Simulation summary

Crystal	Case	Functional	Volume per cation site (at the transition state) [Å³]	Theoretical band gap (at the transition state) [eV]
polar orthorhombic Hf₀.₅Zr₀.₅O₂ (space group 29) with cation-site Sr at 3.12% and compensating O vacancies on 1.56% of the O sublattice	(111)-oriented film at -2% epitaxial strain, biaxial, one Zr₁₆Hf₁₅SrO₆₃ special quasirandom structure, uniform switching in which polar layers become spacers and vice versa	r²SCAN+rVV10	33.56	4.20
polar Pca2₁ HfO₂ with cation-site fractions of 6.25% Y and 6.25% Ta	(001) film with εxx = εyy = -2% in the film plane, one Hf₂₈Y₂Ta₂O₆₄ SQS supercell, homogeneous reversal via space group Pbcm, O atoms traversing the cation planes	r²SCAN+rVV10	32.18	4.15